MVS predicts that InGa2Al3N6 in #157 has a theoretical widest gap near the Fermi level of 2.956 eV and a theoretical gap between filled and empty levels of 2.956 eV.

DFT (r2SCAN) gives As_Te in Cs6OTe2 in #225 (doped with 25% arsenic) a net spin moment of the cell of 1 μB.

r2SCAN+rVV10 gives As_Ga^× (site 4 of 6) in Ga6NPAs4 in #8 (36-site supercell, all Δμ = 0 relative to the elemental phases) a defect formation energy of 1.7 eV.

vdW-DF2 predicts that the (100) LaRuPdSi2 surface in #119 (slab thickness = 6.2 Å) has a work function of 3.7 eV.

hybrid DFT (HSE06) gives a neutral O interstitial in MoIr2Al8 in Immm (44-atom cell, from the pure elements) (remark: doubtful: it includes the strain energy of another functional's geometry) a defect formation energy of -2.8 eV.

vdW-DF-cx predicts that AuCuSn2 in #2 has a density of states within about 0.4 eV of the Fermi level of 0.363 states/eV per atom.

PBEsol+DMFT gives a thin (001)-oriented layer of Mn4Al3 (t_film ≈ 10 Å, surface ∥ parent {100}_cubic, outermost Al → In) a largest lasting moment of a d shell in the paramagnet of 0.987 μB, a largest instantaneous moment of a d shell of 2.260 μB and a mass enhancement of the quasiparticles of 1.897.

optB88-vdW predicts that Cd_Zn (14-fold site) in Pd4Zn2GaSn in #123 (1-in-8 replacement) (remark: doubtful: it includes the strain energy of another functional's geometry) has a substitution energy of 0.0 eV.

revTPSS gives H_O (next to 1 Ni and 2 W) in NiWO4 in #13 (doped with 12.5% hydrogen) (remark: not the ground state) a net spin moment of the cell of 3 μB and a largest spin moment on one atom of 1.432 μB.

hybrid DFT (HSE06) gives the (101) Y8Ti surface in #139 (slab thickness = 8.8 Å) a theoretical band gap of 0.0 eV.

hybrid DFT (HSE06) predicts that RbCaSb in #129 has a volume of 41 Å³/atom.

r2SCAN-L gives V_Si^× (5-fold site) in MgNiSi3 in #107 (25-site supercell, all Δμ = 0 relative to the elemental phases) (remark: doubtful: it includes the strain energy of another functional's geometry) a defect formation energy of 1.0 eV.

DFT (PBEsol) gives the (100) surface of Mn2Fe3 in C2/m (5.7 Å film) a surface energy of 3.4 J/m2.

DFT (PBEsol) predicts that CdHg2Zn3Se6 in #25 has a volume of 25 Å³/atom.

DFT (PBEsol) gives Rh3Co4 in R3m a volume of 12 Å³/atom.

hybrid DFT (HSE06) gives the (100) surface of AgCd2GaSe4 in I-42m (12.0 Å film) an ionization energy of 6.5 eV.

DFT (PBEsol) predicts that the (001) surface of ZrRuIn in Cmcm (11.0 Å film) has a work function of 4.0 eV.

DFT (PBEsol) predicts that the (010) V2Ti2O7 surface in #2 (slab thickness = 10.0 Å) has a largest spin moment on one atom of 1.491 μB.

DFT (r2SCAN) predicts that the (110) TlPS3 surface in #71 (slab thickness = 5.1 Å) has an ionization energy of 5.9 eV.

r2SCAN+D3(BJ)-ATM predicts that the (100) HfTaGe surface in #139 (slab thickness = 7.7 Å) has a work function of 4.3 eV.

DFT (r2SCAN) predicts that the (11-20) BaSrPtGe surface in #160 (slab thickness = 8.8 Å) has a theoretical band gap of 0.0 eV.

hybrid DFT (HSE06) gives the (11-20) Mg2Zn3S3Te2 surface in #160 (slab thickness = 4.1 Å) a theoretical band gap of 3.9 eV.

DFT (PBEsol) predicts that the (110) TiCoNiGa surface in #216 (slab thickness = 4.1 Å) has a net moment of 0.0 μB/atom.

hybrid DFT (HSE06) gives a (100) film of YAu (about 11 Å thick, with Pd for the outermost Au) a density of states within about 0.2 eV of the Fermi level of 0.567 states/eV per atom.